Simulation summary

[DFT (PBE)] N3PPb [Amm2], constrained to the MoPN3 lattice: density of electronic states g(E) within roughly 0.2 eV on either side of the Fermi level = 0.028 states/eV per atom
[DFT (LDA)] Ag2CeGa2 [I4/mmm], constrained to the CeIr2Ga2 lattice (remark: doubtful): density of electronic states g(E) within roughly 0.2 eV on either side of the Fermi level = 1.224 states/eV per atom, spin polarisation in the vicinity of the Fermi level = 39.11 %
[DFT (PBEsol)] C5HfTa2W2 [Imm2], +2.4% uniaxial strain parallel to [010]: density of electronic states g(E) within roughly 0.2 eV on either side of the Fermi level = 0.405 states/eV per atom, elastic strain energy = 11.57 meV atom⁻¹, σ_uniaxial (tensile > 0) = 13.96 GPa
[DFT (PBE)] Mn2PtRu [F-43m], constrained to the FePtMn2 lattice (remark: doubtful): density of electronic states g(E) within roughly 0.2 eV on either side of the Fermi level = 1.380 states/eV per atom, average Fermi velocity = 2.626 10⁵ m/s, spin polarisation in the vicinity of the Fermi level = 6.04 %, maximum atom-resolved spin moment = 2.556 μB
[DFT (r2SCAN)] Ti [Im-3m]: density of electronic states g(E) within roughly 0.2 eV on either side of the Fermi level = 2.228 states/eV per atom, average Fermi velocity = 2.990 10⁵ m/s
[DFT (PBE)] HfTiNbN3 [P3m1]: density of electronic states g(E) within roughly 0.2 eV on either side of the Fermi level = 0.411 states/eV per atom
[DFT (PBE)] ScSb [Fm-3m], at 16 GPa: density of electronic states g(E) within roughly 0.2 eV on either side of the Fermi level = 0.177 states/eV per atom, average Fermi velocity = 7.822 10⁵ m/s
[MS2] MoReS4, two-dimensional crystal, in-plane uniaxial ε = +1%, ⊥ shortest lattice translation, other dimensions kept constant: density of electronic states g(E) within roughly 0.2 eV on either side of the Fermi level = 0.552 states/eV per atom
[DFT (PBEsol)] Al2BiO6V [R3]: density of electronic states g(E) within roughly 0.2 eV on either side of the Fermi level = 0.546 states/eV per atom, spin polarisation in the vicinity of the Fermi level = 100 %, maximum atom-resolved spin moment = 1.855 μB
[DFT (PBE)] niobium-tin [Pm-3m]: density of electronic states g(E) within roughly 0.2 eV on either side of the Fermi level = 1.042 states/eV per atom
[vdW-DF] NbSSe3W [P3m1], biaxially strained by +1% in the (0001) plane: density of electronic states g(E) within roughly 0.2 eV on either side of the Fermi level = 0.512 states/eV per atom
[DFT (PBEsol)] Hf2ZrCN [R3m], -1% biaxial strain in the (0001) plane: density of electronic states g(E) within roughly 0.2 eV on either side of the Fermi level = 0.702 states/eV per atom, elastic strain energy = 3.200 meV atom⁻¹, mean in-plane stress σ∥ (positive = tensile) = -3.668 GPa
[vdW-DF-cx] CHfMo2N2 [P3m1]: density of electronic states g(E) within roughly 0.2 eV on either side of the Fermi level = 0.480 states/eV per atom
[DFT (PBE)] CNTiW [P3m1], -2% uniaxial strain parallel to [0001]: density of electronic states g(E) within roughly 0.2 eV on either side of the Fermi level = 0.372 states/eV per atom, average Fermi velocity = 2.363 10⁵ m/s, spin polarisation in the vicinity of the Fermi level = -3.97 %, maximum atom-resolved spin moment = 0.380 μB
[DFT (r2SCAN)] MoReSe4, two-dimensional crystal, in-plane strain: -0.5%, biaxial: density of electronic states g(E) within roughly 0.2 eV on either side of the Fermi level = 0.378 states/eV per atom
[PW91] GeSiTa [Cm], constrained to the WGeSi lattice: density of electronic states g(E) within roughly 0.2 eV on either side of the Fermi level = 0.243 states/eV per atom
[DFT (r2SCAN)] Mo2NbN3 [P-6], -0.75% uniaxial strain along [0001]: density of electronic states g(E) within roughly 0.2 eV on either side of the Fermi level = 0.759 states/eV per atom, elastic strain energy = 0.889 meV atom⁻¹, σ_uniaxial (tensile > 0) = -3.357 GPa
[DFT (PBE)] AgAuMg2Zn2 [P-6m2]: density of electronic states g(E) within roughly 0.2 eV on either side of the Fermi level = 0.283 states/eV per atom
[DFT (PBE)] Ag3Pd3Sb2 [I-4m2]: density of electronic states g(E) within roughly 0.2 eV on either side of the Fermi level = 0.485 states/eV per atom
[DFT (PBE)] HgSr3 [Fm-3m]: density of electronic states g(E) within roughly 0.2 eV on either side of the Fermi level = 0.933 states/eV per atom, average Fermi velocity = 2.961 10⁵ m/s
[rSCAN] 2H AlCu3 martensite, (001) biaxial strain, ε∥ = -3%, ε⊥ = 0: density of electronic states g(E) within roughly 0.2 eV on either side of the Fermi level = 0.280 states/eV per atom
[DFT (r2SCAN)] RuNiAl2 [P4/mmm], +1.6% uniaxial strain along [001], other dimensions held: density of electronic states g(E) within roughly 0.2 eV on either side of the Fermi level = 0.338 states/eV per atom, average Fermi velocity = 5.394 10⁵ m/s, elastic strain energy = 3.486 meV atom⁻¹, σ_uniaxial (tensile > 0) = 5.277 GPa
[DFT (PBE)] MnO6Sr2Ti [P4/mmm], biaxially strained by +1.6% in the (001) plane (remark: not the ground state; doubtful): density of electronic states g(E) within roughly 0.2 eV on either side of the Fermi level = 0.121 states/eV per atom, spin polarisation in the vicinity of the Fermi level = 55.73 %
[DFT (LDA)] MoN4WZr2 [Cm], biaxially strained by +1% in the (001) plane: density of electronic states g(E) within roughly 0.2 eV on either side of the Fermi level = 0.310 states/eV per atom
[PBE+D2] Al2Ge2Y [P-3m1]: density of electronic states g(E) within roughly 0.2 eV on either side of the Fermi level = 0.308 states/eV per atom
[DFT (PBEsol)] BLaPt3 [P6/mmm]: density of electronic states g(E) within roughly 0.2 eV on either side of the Fermi level = 0.488 states/eV per atom
[DFT (PBE)] MgSr [Pm-3m]: density of electronic states g(E) within roughly 0.2 eV on either side of the Fermi level = 0.907 states/eV per atom, average Fermi velocity = 4.701 10⁵ m/s, G_VRH = 11.76 GPa, Young's modulus (Voigt–Reuss–Hill average) = 29.48 GPa, elastic stiffness coefficient c11 = 27.34 GPa, elastic stiffness coefficient c12 = 16.20 GPa
[DFT (r2SCAN)] trigonal BaSi2 [P-3m1]: density of electronic states g(E) within roughly 0.2 eV on either side of the Fermi level = 0.276 states/eV per atom, average Fermi velocity = 5.710 10⁵ m/s
[WC] PdTe4Zr [P2/m]: density of electronic states g(E) within roughly 0.2 eV on either side of the Fermi level = 0.556 states/eV per atom
[PBE+D3] PbSiSn2 [Pmm2], +0.75% uniaxial strain parallel to [010] (remark: doubtful): density of electronic states g(E) within roughly 0.2 eV on either side of the Fermi level = 0.089 states/eV per atom
[DFT (PBE)] WPt2S6, sheet: density of electronic states g(E) within roughly 0.2 eV on either side of the Fermi level = 0.617 states/eV per atom
[SCAN] RuCoSi4 [R-3m]: density of electronic states g(E) within roughly 0.2 eV on either side of the Fermi level = 0.304 states/eV per atom